Computed values

Q: What does r²SCAN give for Cs$_{2}$CrBr$_{6}$ [Fm$\bar{3}$m, #225]?
A: The average volume per atom is 34.3 Å^3/atom.

Task: estimate the rev-vdW-DF2 result for TlOCl [Pmmn].
Answer: average volume per atom 21.4 Å^3/atom

Task: estimate the PET-OMat-S (machine-learned potential) result for WCo2 [Fd-3m].
Answer: average volume per atom 12.0 Å^3/atom

Q: What does r²SCAN give for PbSiP$_{2}$ [I$\bar{4}$2d, #122]?
A: The average volume per atom is 22.6 Å^3/atom.

Q: What does GGA-PBEsol give for ScPdCu3Ni [R3m] (+1.5% biaxial strain in the (0001) plane)?
A: The average volume per atom is 13.2 Å^3/atom.

Q: What does r²SCAN+D3(BJ) give for PdTa$_{2}$Se$_{6}$ [C2/m, #12]?
A: The average volume per atom is 22.1 Å^3/atom.

Q: What does HSE give for CsICl$_{6}$ [R$\bar{3}$, #148] ((0001) biaxial strain, ε = -1.5%)?
A: The average volume per atom is 33.2 Å^3/atom.

Task: estimate the MACE-MPA-0 (machine-learned potential) result for La$_{2}$MgN$_{3}$ [Immm, #71].
Answer: average volume per atom 16.2 Å^3/atom

Q: What does SevenNet-0 (machine-learned potential) give for Zn$_{5}$Ir$_{6}$Al [Immm, #71] (-2% [100] uniaxial strain)?
A: The average volume per atom is 13.9 Å^3/atom.

Task: estimate the SevenNet-l3i5 (machine-learned potential) result for MnRuIrGa [R3m, #160].
Answer: average volume per atom 13.9 Å^3/atom

Task: estimate the r²SCAN result for Lu$_{3}$CuGeS$_{7}$ [P6$_{3}$, #173] (pressure: 2.5 GPa).
Answer: average volume per atom 19.1 Å^3/atom

Q: What does LDA give for Sn3Si2GeN8 [Cm] (at 5 GPa)?
A: The average volume per atom is 10.4 Å^3/atom.